Simulation summary

Within r2SCAN, an N vacancy near the interface of amorphous Al2O3 on amorphous Si3N4 (5.2 Å into the amorphous Si3N4 from interface 2, at a site bonded to 3 Si) (remark: one site in one model; the same calculation in HSE06 missed its lab check) is found to have an effective U for charge state +1 of 1.94 eV, an effective U for charge state 0 of -0.34 eV and an effective U for charge state -1 of 1.10 eV.
a-ZrO<sub>2</sub>/a-SiO<sub>2</sub> interface with a nearby oxygen vacancy (4.7 Å into the amorphous ZrO2 from interface 2, at a site bonded to 2 Zr) was studied in HISS (remark: one site in one model; includes a wider rearrangement of the stack; not converged with the cell's size; an unsure charge correction; a lower structure may be missing; the same calculation in HSE06 missed its lab check), where its effective U for charge state +1 equals -0.19 eV.
Within HISS, interstitial O near the interface of amorphous HfO2 on amorphous InGaZnO4 (5.9 Å into the amorphous InGaZnO4 from interface 2, bonded to 1 In + 1 O + 1 Zn at charge 0, bonded to 1 Ga + 1 In + 1 Zn at charge -2) (remark: one site in one model; its depth differs with its charge; the same calculation in HSE06 missed its lab check) is found to have an effective U for charge state -1 of -1.31 eV.
a silicon vacancy close to the Si(001)/HfO<sub>2</sub> interface (1.6 Å into the Si from interface 2, the lower (001) face of Si against HfO2, at a site bonded to 4 Si) was studied in TASK (remark: one site in one model; a nearby site is lower; a lower state of another sort isn't counted; the defect moves or rebonds away from this site; includes a wider rearrangement of the stack; not converged with the cell's size; a charge may be bound only by the small cell; the same calculation in HSE06 missed its lab check), where its effective U for charge state 0 equals -0.95 eV.
H interstitial near the Ge(001) interface with GeO<sub>2</sub> (7.7 Å into the Ge from interface 2, bonded to 2 Ge at charge +1, bonded to 1 Ge at charge -1) was studied in TASK (remark: one site in one model; its depth differs with its charge; the same calculation in HSE06 missed its lab check), where its effective U for charge state 0 equals -0.09 eV.
Within HSE06, an O-vacancy defect near the Hf<sub>0.5</sub>Zr<sub>0.5</sub>O<sub>2</sub>(100) (orthorhombic)/Al<sub>2</sub>O<sub>3</sub> (amorphous) interface (5.8 Å into the orthorhombic Hf0.5Zr0.5O2 from interface 2, at a site bonded to 2 Hf + 1 Zr) (remark: one site in one model; this method missed its lab check) is found to have an effective U for charge state +1 of 0.40 eV.
O interstitial near the amorphous Al<sub>2</sub>O<sub>3</sub>/amorphous In<sub>3</sub>GaZn<sub>2</sub>O<sub>8</sub> interface (0.3 Å into the amorphous Al2O3 from interface 1, bonded to 3 Al at charge 0, bonded to 3 Al + 1 In at charge -2) was studied in TASK (remark: one site in one model; the defect moves or rebonds away from this site; its depth differs with its charge; the same calculation in HSE06 missed its lab check), where its effective U for charge state -1 equals -0.37 eV.
O interstitial near the amorphous Al<sub>2</sub>O<sub>3</sub>/amorphous InGaZn<sub>4</sub>O<sub>7</sub> interface (0.1 Å into the amorphous Al2O3 from interface 1, bonded to 2 O at charge +2, bonded to 2 Al + 3 Zn at charge -2) was studied in r2SCAN (remark: one site in one model; not converged with the cell's size; its depth differs with its charge; the same calculation in HSE06 missed its lab check), where its effective U for charge state +1 equals 0.24 eV.
the O interstitial near the SiO<sub>2</sub>/4H-SiC(11-20) interface (1.7 Å into the 4H-SiC from interface 2, bonded to 3 Si at charge +2, bonded to 1 C + 1 Si at charge -2) was studied in HISS (remark: one site in one model; includes a wider rearrangement of the stack; the defect moves or rebonds away from this site; the same calculation in HSE06 missed its lab check), where its effective U for charge state 0 equals 2.92 eV.
a Ga vacancy near the interface of Si3N4 on the polar faces of Al0.25Ga0.75N (3.9 Å into the Al0.25Ga0.75N from interface 2, the N face, (000-1), of Al0.25Ga0.75N against Si3N4, at a site bonded to 4 N) was studied in HISS (remark: one site in one model; a nearby site is lower; a lower state of another sort isn't counted; the defect moves or rebonds away from this site; not converged with the cell's size; the same calculation in HSE06 missed its lab check), where its effective U for charge state -2 equals 0.66 eV.
N on O's site near the interface of SiO2 on Si(001) (1.3 Å into the amorphous SiO2 from interface 2, at a site bonded to 2 Si) was studied in TASK (remark: one site in one model; includes a wider rearrangement of the stack; the same calculation in HSE06 missed its lab check), where its effective U for charge state 0 equals 0.05 eV.
an O interstitial near the Al<sub>2</sub>O<sub>3</sub>/Al<sub>0.25</sub>Ga<sub>0.75</sub>N(0001) interface (5.9 Å into the Al0.25Ga0.75N from interface 1, the Ga face, (0001), of Al0.25Ga0.75N against Al2O3, bonded to 1 Al + 3 Ga at charge +2, bonded to 1 Al + 2 Ga at charge -2) was studied in r2SCAN (remark: one site in one model; includes a wider rearrangement of the stack; the defect moves or rebonds away from this site; the same calculation in HSE06 missed its lab check), where its effective U for charge state +1 equals 0.01 eV and its effective U for charge state 0 equals 1.65 eV.